Computed values

| Crystal | Case | Method | Remark | Result |
|---|---|---|---|---|
| strontium-doped ZrO₂ in the polar Pca2_1 phase, Sr on 6.25% of cation sites with compensating V_O on 3.12% of O sites | 0 GPa, one Zr₃₀Sr₂O₆₂ quasirandom supercell, lowest of the unconstrained ferroelectric switching paths found, 32 formula units | DFT-LDA | not checked against measurements | ΔE_sw (switching barrier) 22.9 meV per formula unit |
| yttrium-doped ZrO₂ in the polar Pca2_1 phase, Y on 6.25% of cation sites with compensating V_O on 1.56% of O sites | (001)-oriented film at +1% epitaxial strain, biaxial, one Zr₃₀Y₂O₆₃ special quasirandom structure, uniform switching in which polar layers become spacers and vice versa | DFT-LDA | not checked against measurements | ΔE_sw (switching barrier) 29.3 meV per formula unit; energy difference between the reversed and initial states at fixed dopant positions 14.6 meV per formula unit; c-axis spontaneous polarization, half the polarization change on switching 47.7 μC cm⁻² |
| magnesium- and tantalum-codoped wurtzite AlN, with 25% and 12.5% of cation sites occupied, respectively | zero stress, one Al₃₀Mg₁₂Ta₆N₄₈ SQS supercell, coherent switching path through the planar layered-hexagonal structure | HSE06 on r2SCAN+rVV10 geometries | not checked against measurements | ΔE_sw (switching barrier) 70.7 meV per formula unit |
| polar Pca2₁ phase of Hf₀.₅Zr₀.₅O₂ with 6.25 cat.% Ce | (111) film, +1% biaxial strain, Hf₁₅Zr₁₅Ce₂O₆₄ SQS cell, homogeneous polarization switching via the tetragonal phase | r2SCAN+rVV10 | not checked against measurements | ΔE_sw (switching barrier) 46.2 meV per formula unit; energy difference between the reversed and initial states at fixed dopant positions -0.4 meV per formula unit; c-axis spontaneous polarization, half the polarization change on switching 48.9 μC cm⁻²; spontaneous polarization P_s perpendicular to the film plane 28.2 μC cm⁻² |
| polar orthorhombic (Pca2_1) ZrO₂, La on 3.12% of cation sites, Al on 3.12% of cation sites, compensating O vacancies on 1.56% of O sites | stress-free, one Zr₃₀LaAlO₆₃ SQS, homogeneous ferroelectric reversal along the tetragonal-mediated path | DFT (PBEsol) | not checked against measurements | ΔE_sw (switching barrier) 24.0 meV per formula unit; energy difference between the reversed and initial states at fixed dopant positions 15.3 meV per formula unit; c-axis spontaneous polarization, half the polarization change on switching 47.9 μC cm⁻² |
| wurtzite Ga₀.₇₅Sc₀.₂₅N doped with 12.5% Gd on the cation sites | zero stress, one Ga₃₀Sc₁₂Gd₆N₄₈ SQS supercell, coherent switching path through the planar layered-hexagonal structure | DFT (PBEsol) | not checked against measurements | ΔE_sw (switching barrier) 178.1 meV per formula unit; energy difference between the reversed and initial states at fixed dopant positions 2.7 meV per formula unit |
| wurtzite Al₀.₇₅Sc₀.₂₅N doped with 12.5% Lu on the cation sites | 0 GPa, one Al₃₀Sc₁₂Lu₆N₄₈ quasirandom supercell, lowest of the unconstrained ferroelectric switching paths found, 48 formula units | DFT (PBEsol) | not checked against measurements | ΔE_sw (switching barrier) 54.3 meV per formula unit |
| wz-AlN | ε = 0% (biaxial), (0001) film, collective wurtzite-to-wurtzite inversion via the layered-hexagonal geometry | RPA@r2SCAN on r2SCAN+rVV10 geometries | not checked against measurements | ΔE_sw (switching barrier) 435.8 meV per formula unit |
| polar orthorhombic (Pca2_1) ZrO₂, Y on 6.25% of cation sites, Ti on 3.12% of cation sites, compensating O vacancies on 1.56% of O sites | stress-free, one Zr₂₉Y₂TiO₆₃ SQS, homogeneous ferroelectric reversal along the tetragonal-mediated path | DFT (PBEsol) | not checked against measurements | ΔE_sw (switching barrier) 21.4 meV per formula unit; energy difference between the reversed and initial states at fixed dopant positions 0.3 meV per formula unit; c-axis spontaneous polarization, half the polarization change on switching 48.8 μC cm⁻² |
| wurtzite-type Al₀.₇₅Sc₀.₂₅N containing Hf at 6.25% of cation sites and charge-balancing cation vacancies at 2.08% of cation sites | 0 GPa, one Al₃₂Sc₁₂Hf₃N₄₈ quasirandom supercell, lowest of the unconstrained ferroelectric switching paths found, 48 formula units | DFT (PBEsol) | not checked against measurements | ΔE_sw (switching barrier) 46.3 meV per formula unit |
| wurtzite Ga₀.₇₅Sc₀.₂₅N doped with 16.7% B on the cation sites | zero stress, one Ga₂₈Sc₁₂B₈N₄₈ SQS supercell, coherent switching path through the planar layered-hexagonal structure | DFT-LDA | not checked against measurements | ΔE_sw (switching barrier) 249.3 meV per formula unit; energy difference between the reversed and initial states at fixed dopant positions -13.3 meV per formula unit |
| strontium-doped ZrO₂ in the polar Pca2_1 phase, Sr on 3.12% of cation sites with compensating V_O on 1.56% of O sites | (001) epitaxial film, -2% biaxial strain, alloy modeled by one Zr₃₁SrO₆₃ SQS, polarization reversal of 32 formula units along the lowest path found without constraints | r2SCAN+rVV10 | not checked against measurements; the path passes a structure below both polar states | ΔE_sw (switching barrier) 25.3 meV per formula unit |
| polar orthorhombic (Pca2_1) ZrO₂, Ga on 3.12% of cation sites, Sc on 3.12% of cation sites, compensating O vacancies on 1.56% of O sites | stress-free, one Zr₃₀GaScO₆₃ SQS, homogeneous ferroelectric reversal along the tetragonal-mediated path | HSE06 on r2SCAN+rVV10 geometries | not checked against measurements | ΔE_sw (switching barrier) 35.9 meV per formula unit |
| polar orthorhombic (Pca21) ZrO2 with Gd on 6.25% of the cation sites, Ce on 3.12% of the cation sites and compensating vacancies on 1.56% of the O sites | stress-free, one quasi-random Zr29Gd2CeO63 cell, uniform polarization reversal with the polar and spacer layers swapping roles | HSE06 on r2SCAN+rVV10 geometries | not checked against measurements | ΔE_sw (switching barrier) 30.2 meV per formula unit |
| polar orthorhombic (Pca21) HfO₂ with La on 12.5% of the cation sites and F on 6.25% of the anion sites | 0 GPa, one Hf₂₈La₄O₆₀F₄ quasirandom supercell, lowest of the unconstrained ferroelectric switching paths found, 32 formula units | r2SCAN meta-GGA | not checked against measurements | ΔE_sw (switching barrier) 46.9 meV per formula unit |
| wurtzite AlN doped with 8.33% Lu on the cation sites | (0001) epitaxial film, +1% biaxial strain, alloy modeled by one Al₄₄Lu₄N₄₈ SQS, polarization reversal of 48 formula units along the lowest path found without constraints | DFT-LDA | not checked against measurements | ΔE_sw (switching barrier) 78.3 meV per formula unit |
| wurtzite Al₀.₇₅Sc₀.₂₅N doped with 8.33% La on the cation sites | (0001)-oriented film at 0% epitaxial strain, biaxial, one Al₃₂Sc₁₂La₄N₄₈ special quasirandom structure, uniform switching through the hexagonal layered (h-BN-type) phase | r2SCAN+rVV10 | not checked against measurements | ΔE_sw (switching barrier) 343.7 meV per formula unit; energy difference between the reversed and initial states at fixed dopant positions 23.3 meV per formula unit; c-axis spontaneous polarization, half the polarization change on switching 110.6 μC cm⁻² |
| polar orthorhombic (Pca2_1) ZrO₂, Al on 3.12% of cation sites, Y on 3.12% of cation sites, compensating O vacancies on 1.56% of O sites | stress-free, one Zr₃₀AlYO₆₃ SQS, homogeneous ferroelectric reversal along the tetragonal-mediated path | DFT-LDA | not checked against measurements | ΔE_sw (switching barrier) 22.4 meV per formula unit; energy difference between the reversed and initial states at fixed dopant positions 7.5 meV per formula unit; c-axis spontaneous polarization, half the polarization change on switching 49.5 μC cm⁻² |
| polar orthorhombic (Pca21) Hf0.5Zr0.5O2 with Ca on 3.12% of the cation sites and compensating vacancies on 1.56% of the O sites | (111) film at -3% biaxial strain, one quasi-random Zr16Hf15CaO63 cell, uniform polarization reversal with oxygen crossing the cation planes, through Pbcm | r2SCAN+rVV10 | not checked against measurements | ΔE_sw (switching barrier) 123.5 meV per formula unit; energy difference between the reversed and initial states at fixed dopant positions 2.1 meV per formula unit; c-axis spontaneous polarization, half the polarization change on switching 64.1 μC cm⁻²; spontaneous polarization P_s perpendicular to the film plane 38.7 μC cm⁻² |
| wurtzite AlN doped with 8.33% In on the cation sites | (0001)-oriented film at +1% epitaxial strain, biaxial, one Al₄₄In₄N₄₈ special quasirandom structure, uniform switching through the hexagonal layered (h-BN-type) phase | HSE06 on r2SCAN+rVV10 geometries | not checked against measurements | ΔE_sw (switching barrier) 394.1 meV per formula unit |
| Sc,Ta-codoped polar orthorhombic ZrO₂ (Pca2₁) with 3.12% Sc and 3.12% Ta on the cation sites | 0 GPa, one Zr₃₀ScTaO₆₄ quasirandom supercell, lowest of the unconstrained ferroelectric switching paths found, 32 formula units | r2SCAN meta-GGA | not checked against measurements | ΔE_sw (switching barrier) 38.5 meV per formula unit |
| manganese-doped HfO₂ in the polar Pca2_1 phase, Mn on 6.25% of cation sites with compensating V_O on 3.12% of O sites | stress-free cell, one SQS of composition Hf₃₀Mn₂O₆₂, uniform +P to -P reversal, polar ↔ spacer layers | DFT-LDA | not checked against measurements | ΔE_sw (switching barrier) 70.2 meV per formula unit; energy difference between the reversed and initial states at fixed dopant positions 40.7 meV per formula unit; c-axis spontaneous polarization, half the polarization change on switching 51.4 μC cm⁻² |
| polar orthorhombic (Pca21) ZrO2 with Sr on 6.25% of the cation sites and compensating vacancies on 3.12% of the O sites, with the dopants filling adjacent cation planes in turn, normal to the polar phase's b axis | stress-free, Zr30Sr2O62 cell, uniform polarization reversal with oxygen crossing the cation planes, through Pbcm | DFT-LDA | not checked against measurements | ΔE_sw (switching barrier) 156.9 meV per formula unit; energy difference between the reversed and initial states at fixed dopant positions -0.1 meV per formula unit; c-axis spontaneous polarization, half the polarization change on switching 63.6 μC cm⁻² |
| polar orthorhombic (Pca21) Hf0.5Zr0.5O2 with Al on 6.25% of the cation sites and compensating vacancies on 1.56% of the O sites | (001) film at -3% biaxial strain, one quasi-random Hf15Zr15Al2O63 cell, lowest unconstrained path found for polarization reversal in 32 formula units | DFT-LDA | not checked against measurements | ΔE_sw (switching barrier) 31.7 meV per formula unit |